Calculated properties

Crystal & Space group & Case & Theory & Remark & Result \\
\hline
the gas-phase dissociative ionization e⁻ + dioxane → C4H7O2 (SMILES [CH]1COCCO1) + H⁺ + 2 e⁻ & - & parent molecule: 1,4-dioxane & PBE0-D3(BJ)//ωB97X-D3(BJ) & - & thermochemical threshold energy at 0 K 17.55 eV \\
Cu at the Al/TiN coincidence phase boundary with (111) planes facing each other and Ti-terminated TiN & - & one solute atom per 0.90 nm², matched at 13:12 surface cells, rotated by 16.1°, TiN strained by -1.7% and -1.7% & r²SCAN & this method missed its lab check; an idealized interface, with no sites tried inside the TiN; the fracture surfaces are metastable; a lower, rearranged form isn't counted; the conductor would break within itself first & Rice-Wang change in the work of separation per solute atom (negative if embrittling) (solute on the TiN fracture surface) 0.56 eV; change in the work of separation per area (solute on the TiN fracture surface) 0.10 J/m² \\
gaseous GeH3(NHMe) & - & name: (methylamino)germane & CCSD(T)//ωB97X-D3(BJ) & not checked against measurements & vertical ionization energy 8.99 eV; adiabatic ionization energy 8.34 eV \\
dissociative electron attachment to gas-phase SnH$_2$(SiH$_3$) yielding SnH(SiH$_3$)⁻ + H & - & - & CCSD(T)//ωB97X-D3(BJ) & not checked against measurements & thermochemical threshold energy at 0 K 0.54 eV \\
gas-phase dissociative ionization e⁻ + HfCpMe2 → HfCpMe⁺ + CH3 + 2 e⁻ & - & - & B2GP-PLYP-D3(BJ)//ωB97X-D3(BJ) & not checked against measurements & thermochemical threshold energy at 0 K 9.10 eV \\
+2 charged peroxide defect (self-trapped holes) in amorphous indium gallium zinc oxide (In:Ga:Zn = 1:4:1) & - & on atoms within a few Å of an O site at the top of the valence band, originally bonded to Ga at 1.90 Å, Zn at 1.91 Å, Zn at 1.98 Å & r²SCAN & a learned potential made the glass; not checked against measurements, and a related check on crystals missed; a single hole may be bound too weakly; one site in one model; includes a lasting rearrangement of the glass; the holes would rather be in the valence band & effective correlation energy U 0.16 eV \\
amorphous SiO$_2$ with 4.1 OH/nm² & - & reaction O-H* + HfCl4 → O-HfCl3* + HCl at a full inhibitor layer of trimethoxy(phenyl)silane (bound by SiPh(OMe)3 + H* → SiC8H11O2* + CH4O; 2.1 per nm²), 1.45 nm² cell, gas at 10 Pa & transition-state theory on rev-vdW-DF2//r2SCAN+rVV10 & not checked against measurements; one patch of a glass that a learned potential made; the slab has a lower form; with estimated vibrations & Arrhenius activation energy of the reaction from the adsorbed state (250 °C) 0.61 eV; log10 of the rate constant of the reaction from the adsorbed state in s⁻¹ (250 °C) 7.3; log10 of the reverse rate constant in s⁻¹ (250 °C) 10.5; log10 of the reaction probability per collision (250 °C) -1.3 \\
H$_2$S on clean tetragonal SrTiO$_3$(001) with an outermost SrO layer & - & coverage 0.83 per nm², intact & r2SCAN+rVV10 & the real surface's reconstruction is left out; at best metastable, as a reacted form is lower in r2SCAN+rVV10 & deformation energy of the surface 0.02 eV; deformation energy of the adsorbate 0.01 eV; interaction energy of the deformed adsorbate and surface -0.50 eV; nonlocal dispersion term of the adsorption energy -0.14 eV; zero-point energy change on adsorption 0.07 eV; highest harmonic wavenumber of the adsorbate 2722 cm-1 \\
clean Si(100) surface in the p(2×2) buckled-dimer reconstruction & - & etch step CHF3(g) → CHF2 (on 1 Si) + F (on 1 Si) (CHF3 breaking its C-F bond), 1.18 nm² cell & r2SCAN+rVV10 & not checked against measurements; its electronic state is in doubt & reaction energy (from the separated reactants to the product, at the best site found) -2.87 eV \\
clean Cu(100) & - & ordered monolayer of the phosphonic acid C10H6F17O3P (R-PO(OH)2 → RPO3H* + ½ H2, R = 1H,1H,2H,2H-perfluorodecyl), 3.16 molecules per nm², 1 per cell & r2SCAN+rVV10 on rev-vdW-DF2 geometries & this kind of calculation missed its lab check; such changes were mostly too negative & change in work function on coating 0.24 eV \\
amorphous In-Zn oxide (In:Zn = 1:3) & - & O atom (neighbours Zn at 1.96 Å (which has 4 O), Zn at 1.98 Å (4 O), Zn at 2.00 Å (4 O), Zn at 2.00 Å (4 O)), defect-free, quenched sample 4, 1 eV broadening, energy scale calibrated to ZnO's measured peak & r2SCAN with a full core hole & such values missed their lab check; a learned potential made the glass & onset of the O K-edge absorption (where the cross-section reaches 0.25 Mb) 532.29 eV; centroid of the O K-edge absorption (over 528 to 548 eV) 538.56 eV; peak energy of the O K-edge absorption (1st of 4 peaks) 535.1 eV; peak energy of the O K-edge absorption (2nd of 4 peaks) 540.9 eV; peak energy of the O K-edge absorption (3rd of 4 peaks) 543.7 eV; peak energy of the O K-edge absorption (4th of 4 peaks) 547.1 eV \\
amorphous phase of HfO$_2$ & - & reaction Hf-O + HBr → Hf-Br + H-O of one molecule with one Hf-O bond, at one 2.26 Å bond picked as typical, with the attacked Hf bonded to 7 O, and the leaving O to 4 Hf at angles of 103°, 114° and 137° to the bond & r2SCAN+rVV10 & this method missed its lab check on reaction energies; a learned potential made the glass; other bonds change too; the search is unsure in glasses with a metal; the molecule falls apart with no barrier; includes a lasting rearrangement of the glass & free energy of reaction (each gas at 1 bar, 25 °C) 3.20 eV; free energy of reaction (each gas at 1 bar, 400 °C) 3.85 eV; free energy of reaction (each gas at 1 bar, 900 °C) 4.68 eV \\
H$_2$* + Br* → HBr* + H* on the aluminum-terminated (110) surface of Al$_3$Ta & - & - & r2SCAN+rVV10//rev-vdW-DF2 & the same calculation in rev-vdW-DF2 missed its lab check & activation barrier from the separately adsorbed reactants 1.60 eV \\
gas-phase dissociative ionization e⁻ + AlHEt2 → AlHEt⁺ + C2H5 + 2 e⁻ & - & - & PBE0-D3(BJ)//ωB97X-D3(BJ) & not checked against measurements & thermochemical threshold energy at 0 K 9.66 eV \\
the aqueous cleavage of the Si-O bond of SiH3-OSiH3 (a cluster model of hydrogen silsesquioxane) by HF with H3O⁺ & - & 3 further explicit waters, etchant at 1 mol/L, its parts already together, associative path & r2SCAN-D4/SMD//B3LYP-D4 & this method missed its lab check & Gibbs energy barrier at 25 °C (largest rise from the reactants or any minimum reached first) 54.4 kJ/mol; log10 of the Eyring rate per bond in s⁻¹ (25 °C, 1 mol/L of preassociated etchant) 3.3 \\
tetragonal Ti$_2$Rh & #139 & r2SCAN structure & GGA-PBEsol & - & product ρλ of resistivity and mean free path (constant mean free path, along a) 12.7 ×10⁻¹⁶ Ω m²; product ρλ of resistivity and mean free path (constant mean free path, along c) 20.9 ×10⁻¹⁶ Ω m²; product ρλ of resistivity and mean free path (constant mean free path, from the conductivity's mean over directions) 14.6 ×10⁻¹⁶ Ω m² \\